TASK on r2SCAN geometries gives InAlP2 (P-4m2) with C on 12.5% of the Al sites (1.4×10²¹ cm⁻³) (ordered alloy, periodic array of neutral dopants, at the undoped r2SCAN lattice, site symmetry m, no spin-orbit coupling) (remark: not checked against measurements; another form is close in energy, and other methods may prefer it) a shift of the conduction band edge on doping (aligned at the host's cores) of 0.185 eV, a spectral weight kept by the conduction band edge of 67 %, a share of the conduction band edge on C of 0.7 % and a spin splitting of the conduction band edge (minority minus majority) of 0.037 eV.